Simulation summary

r2SCAN with spin–orbit coupling + a Boltzmann size-effect model gives YNi4B (space group #191) (no grain boundaries, completely diffuse surface scattering, orientation average) (remark: not checked against measurements; its bulk resistivity comes from a calculation that missed its lab check) a square-wire resistivity at 295 K (5 nm wide) of 64.5 μΩ cm, a square-wire resistivity at 295 K (10 nm wide) of 43.3 μΩ cm, a square-wire resistivity at 295 K (20 nm wide) of 32.6 μΩ cm and a square-wire resistivity at 295 K (50 nm wide) of 26.4 μΩ cm.